1. indium gallium zinc oxide (InGaZnO4) (space group P2/m), nitrogen at the oxygen position, cation-ordered structure, lowest-energy configuration for each charge state: HSE06 hybrid DFT (remark: not checked against measurements) (-/0) defect level above the top of the valence band 2.16 eV, dε(0/-1)/dP, referenced to the VBM -8 meV/GPa, rate of change with pressure of E_C − E_T for the (0/-1) level 31 meV/GPa
2. α-quartz SiO2, fluorine interstitial complexed with phosphorus at the silicon position, charge +1, C1 symmetry, atom: the defect's F, with 1 Si as neighbours: r2SCAN meta-GGA Einstein frequency along the stiffest axis (all other atoms fixed) 625 cm^-1, single-atom vibrational frequency along the axis of intermediate stiffness with all other atoms frozen 267 cm^-1, lowest vibrational wavenumber from the single-atom partial Hessian (all other atoms frozen) 238 cm^-1
3. 4H-SiC, vacant silicon site complexed with fluorine at the carbon position, 4H polytype, charge +1, spin 1, on the hexagonal site of Si and the quasi-cubic site of C, about Cs symmetry, nucleus: Si with 4 C at 1.82 to 1.90 Å, 1.82 Å from the atom with the most spin: HSE06 hybrid DFT (remark: the isotropic part lacks core polarization) ²⁹Si HFC A_xx (principal value of smallest magnitude) 10.7 MHz, intermediate-magnitude principal value of the ²⁹Si hyperfine tensor 12.1 MHz, ²⁹Si principal hyperfine coupling constant of largest magnitude 13.1 MHz
4. TiO2 (structure type: anatase), C2/m phase, (101) film, biaxial strain of -1%: DD-PBE0 on r²SCAN+rVV10 geometries (remark: not checked against measurements) calculated E_g 3.50 eV
5. Si2N2O with an amorphous structure, reaction Si-N + HBr → Si-Br + H-N of one molecule with one Si-N bond, cleavage of one 1.72 Å bond selected for a low-lying TS, attacked Si coordinated to 1 O and 3 N, departing N to 3 Si at 87° and 122° relative to the cleaved bond: rev-vdW-DF2 on r²SCAN+rVV10 geometries (remark: barely checked against measurements; a learned potential made the glass; probably about 0.2 eV too low, to judge by coupled cluster on molecules; the highest of 2 saddles; the attacked bond doesn't fully break) transition-state energy relative to the gas-phase molecule and pristine glass 0.68 eV, activation energy relative to the molecule's lowest-energy state next to the bond 0.20 eV
6. gas-phase reaction CH3NHCH2CH2N(CH3)CH3 → CH3N(CH3)CH2CH2NCH2 + H2: CCSD(T)//PBE0-D3(BJ) (remark: not checked against measurements) ΔH_298K of reaction 96.3 kJ/mol
7. amorphous In-Ga-Zn oxide (In:Ga:Zn = 2:1:1), O atom (neighbours Zn at 1.89 Å (which has 3 O), Zn at 2.01 Å (4 O), In at 2.11 Å (5 O), In at 2.27 Å (6 O); 2.7 Å from the defect) at an O vacancy (charge +1; the missing O was bonded to 2 In and 2 Zn; nearest metals Zn at 2.2 Å, In at 2.2 Å, In at 2.3 Å, Zn at 2.5 Å and Zn at 3.5 Å): HSE06 on r²SCAN geometries (remark: not checked against measurements; a learned potential made the glass; it may ionize in a larger cell; this form is never the stable one in HSE06) oxygen-17 isotropic hyperfine coupling (HFC) -63.8 MHz, smallest-magnitude principal value of the ¹⁷O hyperfine tensor -56.9 MHz, intermediate-magnitude principal component of the oxygen-17 hyperfine interaction -57.4 MHz, ¹⁷O hyperfine principal value (largest in magnitude) -77.0 MHz
8. conversion of adsorbed MoHOF3 and adsorbed hydrogen into adsorbed MoOF3 and adsorbed H2 on Mo(110): optB88-vdW//rev-vdW-DF2 (remark: the same calculation in rev-vdW-DF2 missed its lab check; only an estimate, as no saddle converged) ΔE‡ from the separately adsorbed reactants 0.85 eV
9. rearranged fluorinated monoclinic HfO2(-111) with surface F, after 2-for-1 replacement of oxygen by fluorine (2.3 O replaced per nm²), periodic surface cell, 1.31 nm² in area: r²SCAN+rVV10 (remark: a rebuilt layer, which a real surface needn't reach; from a provisional projection) average F–Hf ICOHP of added F bonded to 2 Hf -4.10 eV, avg. F-Hf bond order from ICOBI, added F on 2 Hf 0.42
10. TiN(111), with a full layer of O in the places of the next N, and H on one O in three, O atom (bonded to H and C; accepting an H bond from O, donating an H bond to O) of intact adsorbed hexafluoroacetylacetone (enol), coverage 1.08 per nm²: RPBE ΔSCF on r²SCAN+rVV10 geometries (remark: its lab check passed, but had no case like this; an idealized termination; a bond of the surface opens) Fermi-referenced O 1s XPS binding energy calibrated to a single measured peak 533.49 eV
11. WSi2, step along [1-10] on the (110) surface, C11b structure, unreconstructed, one layer high, from the vicinal (2 2 -1) surface with terraces 15.6 Å wide, lowest-energy edge termination in PBEsol at midway chemical potentials, whose least coordinated atom is Si with 5 neighbours, with 1 more Si atom per period than the crystal and its terraces would have: DFT (PBEsol) (remark: rough, as it depends on the slab's thickness; such dipoles came out smaller than the few measured ones) electric dipole moment of one repeat length of step (positive for work function change ΔΦ < 0) -0.036 D
12. the reaction CHCHCHC* → CHCHC* + CH* on Ru/Si-terminated CsCl-type RuSi(110): optB88-vdW//rev-vdW-DF2 (remark: not checked against measurements) ΔE of reaction with adsorbates at infinite separation 0.23 eV